## CoFe₂Zn in P4mm, #99
hybrid DFT (HSE06) results
remark: doubtful
energy of formation: -0.07 eV/atom